SrMgNi4 in F-43m was studied in r²SCAN, where its absorption cross section per particle volume (C_abs/V) for a small sphere immersed in water, 400 to 700 nm equals 23 μm²/μm³ and its absorption cross section per particle volume (C_abs/V) for a small sphere immersed in water, 700 to 1350 nm equals 4.8 μm²/μm³.
ScZrSn in P4/nmm was studied in r²SCAN, where its 3d-projected local density of states at the Fermi level per eV per scandium atom equals 0.50, its 4d-projected local density of states at the Fermi level per eV per zirconium atom equals 0.82, its 5s-projected local density of states at the Fermi level per eV per tin atom equals 0.005 and its 5p-projected local density of states at the Fermi level per eV per tin atom equals 0.18.